Formula; Space group; Functional; Result
In2HgTe2; P21/m; r²SCAN+rVV10; "reflectance (λ = 450 nm) 52 %; reflectance (λ = 550 nm) 50 %; reflectance (λ = 633 nm) 44 %; reflectance (λ = 650 nm) 43 %"
Mg2K4Cs2O5; C2/m; r2SCAN meta-GGA; "me* (2° from [10−1]) 0.39 m_e; me* (2° from [101]) 0.45 m_e; me*[010] 0.51 m_e"
Ni3CoY2As4; P-4m2; r2SCAN meta-GGA; "modulus of rigidity 54.2 GPa; modulus of elasticity in tension 143 GPa; lateral contraction ratio ν 0.32; mass per unit volume 7.44 g/cc; inverse volume compressibility 131 GPa; elastic anisotropy (universal index) 0.18"
Tb3WO9B; P63; r2SCAN meta-GGA; "EFG Vzz (W) -26.4 ×10²¹ V/m²; W quadrupolar asymmetry parameter ηQ 0.00; EFG Vzz (B) 2.75 ×10²¹ V/m²; B quadrupolar asymmetry parameter ηQ 0.00; magnitude of e²qQ/h at the B site 2.70 MHz; highest nuclear quadrupole resonance frequency of boron 1.35 MHz"
RhLa2Te; P21/m; r²SCAN+rVV10; "C_abs/V of a small sphere in water (400–700 nm) 11 μm²/μm³; C_abs/V of a small sphere in water (700–1350 nm) 6.4 μm²/μm³"
ZnCo9V2; P4/mmm; r2SCAN meta-GGA; "magnetization 0.77 T; spin polarisation at the Fermi level -86 %"
Y2ZrSb3; I4/mmm; r²SCAN+rVV10; "average Bader volume per Y atom 16.4 Å^3; average Bader volume per Zr atom 17.2 Å^3; average Bader volume per Sb atom 38.7 Å^3"
PuTlBr4; C2/m; r²SCAN+rVV10; "Br 4p PDOS per atom integrated over occupied states 5.3; normalized first moment of the occupied Br 4p projected density of states about the VBM -2.67 eV"